DFT results

Within DFT (PBEsol), mercury-site aluminum (AlHg) (site 2 of 2) in ZnHgCdSe₃ in #1 (substituted fraction x = 1/4) is found to have a calculated width of the largest electronic gap close to EF of 0.226 eV and a calculated E_LUMO − E_HOMO of 0.000 eV.
Within hybrid DFT (HSE06), germanium-site aluminum (AlGe) in TiGeN₂O in #9 (substituted fraction x = 1/6) is found to have an energy of substitution of -0.8 eV.